First-principles data

Bi1 Pd1 (P21/c, no. 14) | PBEsol | volumetric mass density 12.59 g cm⁻³ | energy above the lowest-energy combination of other phases -35 meV per atom | density of states at the Fermi level 0.45 per eV per atom; vs measured: Bi1 Pd1 (sobolevskite, P63/mmc): density 11.88 g/cm³ (X-ray density)
Ga1 Gd3 O6 (Cmc21, no. 36) | r2SCAN | volumetric mass density 7.64 g cm⁻³ | energy above the lowest-energy combination of other phases -8 meV per atom | cohesive energy 6.53 eV atom⁻¹
Cs1 Mg4 P1 Sb2 (P4/mmm, no. 123) | r2SCAN+rVV10 | volumetric mass density 3.61 g cm⁻³ | energy above the lowest-energy combination of other phases 49 meV per atom | cohesive energy 2.82 eV atom⁻¹
β-Ag3VO4 | r2SCAN | volumetric mass density 6.00 g cm⁻³ | energy above the lowest-energy combination of other phases 37 meV per atom | cohesive energy 4.31 eV atom⁻¹
La1 O1 Pb1 (P4/nmm, no. 129) | r2SCAN | volumetric mass density 8.26 g cm⁻³ | energy above the lowest-energy combination of other phases -48 meV per atom | cohesive energy 5.54 eV atom⁻¹ | density of states at the Fermi level 0.21 per eV per atom
Er6 Mn1 Te2 (P-62m, no. 189) | r2SCAN | volumetric mass density 9.18 g cm⁻³ | energy above the lowest-energy combination of other phases -7 meV per atom | density of states at the Fermi level 0.53 per eV per atom
alpha-Ta2C | r2SCAN+D4 | volumetric mass density 15.05 g cm⁻³ | energy above the lowest-energy combination of other phases -105 meV per atom | density of states at the Fermi level 0.21 per eV per atom; vs measured: density 15.1 g/cm³ (298 K)
B-type Ho2O3 | r2SCAN | volumetric mass density 9.36 g cm⁻³ | energy above the lowest-energy combination of other phases 31 meV per atom; vs measured: Ho2O3 (cubic, Ia-3): density 8.36 g/cm³
Bi4 Ca1 O9 (P2/c, no. 13) | r2SCAN | volumetric mass density 8.23 g cm⁻³ | energy above the lowest-energy combination of other phases 26 meV per atom | cohesive energy 4.04 eV atom⁻¹
Ga2 Mg1 Te4 (I-4, no. 82) | r2SCAN+rVV10 | volumetric mass density 5.01 g cm⁻³ | energy above the lowest-energy combination of other phases -5 meV per atom | cohesive energy 3.13 eV atom⁻¹
Br1 C2 Th3 (P63/mmc, no. 194) | r2SCAN | volumetric mass density 9.92 g cm⁻³ | energy above the lowest-energy combination of other phases 4 meV per atom | cohesive energy 6.53 eV atom⁻¹ | density of states at the Fermi level 0.63 per eV per atom
SrLaEuNbO6 (P-1) | r2SCAN | volumetric mass density 6.32 g cm⁻³ | energy above the lowest-energy combination of other phases 28 meV per atom | cohesive energy 6.42 eV atom⁻¹
Be2 Mg1 N2 (I4/mcm, no. 140) | r2SCAN+rVV10 | volumetric mass density 2.64 g cm⁻³ | energy above the lowest-energy combination of other phases 282 meV per atom | cohesive energy 4.81 eV atom⁻¹
N8 Nb1 Ti7 (Fm-3m, no. 225) | r2SCAN+rVV10 | volumetric mass density 5.84 g cm⁻³ | energy above the lowest-energy combination of other phases 26 meV per atom | cohesive energy 6.89 eV atom⁻¹ | density of states at the Fermi level 0.39 per eV per atom
Dy2 Ni1 O6 Pt1 (P21/c, no. 14) | r2SCAN+U | volumetric mass density 9.85 g cm⁻³ | energy above the lowest-energy combination of other phases 15 meV per atom
Ag2 Cd1 Ga2 S8 Zn3 (P1, no. 1) | r2SCAN | volumetric mass density 4.50 g cm⁻³ | energy above the lowest-energy combination of other phases 8 meV per atom | cohesive energy 3.31 eV atom⁻¹